Computed values

trigonal NbVN2 (space group P3m1), -0.5% biaxial strain in the (0001) plane | DFT (PBE) | V/N: 9.8 Å3/atom
monoclinic RbMg4ScAs4 (space group P2/m), +2% biaxial strain in the (001) plane | DFT (PBE) | computed band-gap energy: 0.53 eV